Compound & Symmetry & Case & Functional & Result \\
\hline
orthorhombic lead(II) chloride & - & uniaxially strained by +1.6% along [100] & DFT-PBEsol & energy relative to the unstrained cell 0.613 meV/atom; uniaxial stress, positive in tension 0.476 GPa \\
MnFeCoNi & Pmm2 & (001) plane strained biaxially by -1.6% & PET-OMat-S (machine-learned potential) & energy relative to the unstrained cell 6.439 meV/atom; mean in-plane stress, positive in tension -6.350 GPa \\
MoPtNi & Imm2 & uniaxially strained by +1% along [001] & SevenNet-0 (machine-learned potential) & energy relative to the unstrained cell 0.448 meV/atom; uniaxial stress, positive in tension 1.053 GPa \\
In$_{8}$Te$_{2}$Se$_{3}$S$_{3}$ & P3m1 & uniaxially strained by +0.8% along [1$\bar{1}$00] & PET-MAD-S 1.6+D3(BJ) (machine-learned potential) & energy relative to the unstrained cell 0.322 meV/atom; uniaxial stress, positive in tension 0.441 GPa \\